r2SCAN+rVV10 run on BaAgVTe3 [P21/m] finished: V spin moment magnitude (with SOC) = 2.21 μB, total m_s (with SOC) = 2.09 μB per formula unit
r2SCAN run on Ti3CoIr2 [Cmmm] finished: volume per atom = 14.4 Å³/atom
r2SCAN run on In2SiClF5 [I4mm] finished: m_e* (DOS) = 0.90 m0, 300 K effective density of conduction-band states N_C = 2.1e+19 per cm³, splitting between the lowest and second-lowest conduction bands = 1.39 eV, m_h = 1.1 m0, m_dh* = 2.2 m0, valence band effective density of states N_v at 300 K = 8.4e+19 per cm³
r2SCAN run on Zr3IrZn2 [P-3m1] finished: Fermi-level density of states = 0.64 per eV per atom
r2SCAN run on Nb6NiAs2 [P-62m] finished: V_zz at the Ni nucleus = -2.80 ×10²¹ V/m², EFG asymmetry parameter η at the Ni site = 0.00, unsigned quadrupole coupling constant (QCC) of Ni = 11.0 MHz, maximum nickel nuclear quadrupole resonance (NQR) frequency = 5.49 MHz, V_zz at the As nucleus = 1.54 ×10²¹ V/m², EFG asymmetry parameter η at the As site = 0.00
r2SCAN+U run on CaY2MoO6 [P1] finished: shortest Mo–O bond length = 2.01 angstrom, shortest Y–O bond length = 2.20 angstrom, shortest Ca–O bond length = 2.25 angstrom
r2SCAN+rVV10 run on K2AgIrBr6 [R-3] finished: hole eff. mass (ab plane) = 2.2 m0, m_h* along c = 2.5 m0
r2SCAN run on Zr4CuGa [I422] finished: shortest Cu–Ga bond length = 2.47 angstrom, shortest Zr–Cu bond length = 2.89 angstrom
r2SCAN run on Ca2CuO2I [R-3m] finished: shortest Cu–O bond length = 1.80 angstrom, shortest Ca–O bond length = 2.30 angstrom, shortest Ca–I bond length = 3.30 angstrom
r2SCAN+rVV10 run on C11H14ClN3O [P21] finished: shortest H–N bond length = 1.01 angstrom, shortest C–H bond length = 1.08 angstrom, shortest C–O bond length = 1.24 angstrom, shortest C–N bond length = 1.33 angstrom, shortest C–C bond length = 1.38 angstrom, shortest H–Cl bond length = 2.13 angstrom
r2SCAN run on K3Tl3OsO8 [C2/m] finished: Os spin moment magnitude (with SOC) = 0.86 μB
r2SCAN run on TiMoGe [Pnma] finished: optical dielectric constant (real part, 633 nm) = 5.6, imaginary part of the dielectric function at 633 nm = 27
r2SCAN run on ScPd4Au4 [I4/mmm] finished: average net Bader charge per Sc atom = 1.72 e, average net Bader charge per Pd atom = -0.10 e, average net Bader charge per Au atom = -0.33 e
r2SCAN run on Ni3PdZn4 [R-3m] finished: computed E_gap = 0.00 eV
r2SCAN shifted to the HSE06 gap + spin-orbit coupling run on CsRbPbCl4 [I4mm] finished: computed absorption threshold measured from the band-gap energy = 0.00 eV, energy at which direct absorption first reaches 10 per micrometre = 3.79 eV, α at 589 nm (direct transitions only) = 0.00 per μm, maximum theoretical PV efficiency for a 0.5-micrometer-thick absorber (direct absorption only) = 13.9 %
r2SCAN run on Ba2Ag5In5 [Amm2] finished: plasma frequency = 3.03 eV, root mean square (RMS) electron velocity on the Fermi surface = 4.86 ×10⁵ m/s, interconnect figure of merit ρλ = 28.2 ×10⁻¹⁶ Ω m², minimum unscreened plasma frequency = 2.76 eV, maximum plasma energy ħω_p = 3.37 eV, ρλ product along the best axis = 24.9 ×10⁻¹⁶ Ω m²
r2SCAN run on ordered Cu4Te0.5S2.5 [F-43m] finished: Fermi-level density of states = 0.29 per eV per atom
r2SCAN run on Sc3P2S [P-3m1] finished: computed E_gap = 0.00 eV
r2SCAN run on Y2MgC [P63/mmc] finished: partial DOS of Y 4d states at E_F per eV and Y atom = 0.51, partial DOS of C 2p states at E_F per eV and C atom = 0.11
r2SCAN run on Ba3Ru2O9 [R-3c], 99Ru Mössbauer effect finished: δ(Ru) relative to metallic Ru = 0.30 mm/s, Ru Mössbauer quadrupole coupling constant e²qQ = 0.22 mm/s, V_zz at the Ru nucleus = 2.79 ×10²¹ V/m², EFG asymmetry parameter η at the Ru site = 0.00
r2SCAN run on Ca2PtGe [P21/m] finished: computed E_gap = 0.00 eV
r2SCAN run on Ba3In2O5Se [P4/mmm] finished: effective mass of electrons = 0.23 m0
r2SCAN+U+rVV10 run on Rb2FeBr4 [P-1] finished: total magnetic moment per atom = 0.00 Bohr magnetons per atom
r2SCAN run on Ag3Bi3ZrS8 [R-3m] finished: effective mass of electrons = 0.31 m0
r2SCAN+rVV10 run on CaLa2CBi [P4/mmm] finished: colour parameter L* = 65, colour parameter a* = -1, b* (CIELAB color) = -5, colour coordinate C* (CIELAB) = 5
r2SCAN+rVV10 run on Ba4Ag4Si2Te9 [Pbam] finished: normalized first moment of the occupied Te 5s projected density of states about the VBM = -11.11 eV, n(Te 5p) per atom summed over filled states = 4.9, normalized first moment of the occupied Te 5p projected density of states about the VBM = -2.53 eV
r2SCAN run on Cd3O2Cl2 [P21/c] finished: mean Bader basin volume V_Bader of Cd = 16.4 Å3, mean Bader basin volume V_Bader of O = 13.7 Å3, mean Bader basin volume V_Bader of Cl = 26.6 Å3
r2SCAN+rVV10 run on IrInH6 [C2] finished: pressure coefficient of the band gap dE_g/dP = -89.6 meV/GPa, computed change in band gap per unit volumetric strain = 1.82 eV, bulk modulus of elasticity = 20.3 GPa
r2SCAN+U+rVV10 run on NiFeBr6 [C2/m] finished: shortest Ni–Br bond length = 2.48 angstrom, shortest Fe–Br bond length = 2.51 angstrom
r2SCAN run on Ac4FeOS6 [Cm] finished: n(Fe 3d) per atom summed over filled states = 6.3, normalized first moment of the occupied Fe 3d projected density of states about the VBM = -3.53 eV, n(Ac 6d) per atom summed over filled states = 1.4, normalized first moment of the occupied Ac 6d projected density of states about the VBM = -3.25 eV, n(Ac 5f) per atom summed over filled states = 0.4, normalized first moment of the occupied Ac 5f projected density of states about the VBM = -2.81 eV
r2SCAN+U+rVV10 shifted to the HSE06 gap run on (H3O)2LiTiF6 [C2/m] finished: energy at which direct absorption first reaches 1 per micrometre = 7.94 eV, computed absorption threshold measured from the band-gap energy = 4.39 eV, energy at which direct absorption first reaches 10 per micrometre = 8.18 eV, α at 589 nm (direct transitions only) = 0.00 per μm, maximum theoretical PV efficiency for a 0.5-micrometer-thick absorber (direct absorption only) = 0.0 %
r2SCAN run on Ti4SnSiC2 [P-6m2] finished: unscreened free-carrier plasma energy ħω_p = 4.22 eV, smallest principal Drude plasma energy ħω_p = 2.91 eV, lowest plasmon energy = 16.52 eV, percentage of solar radiation absorbed by an opaque slab = 47 %, T_vis of a 10 nm film = 24 %, hyperbolic window width = 0.00 eV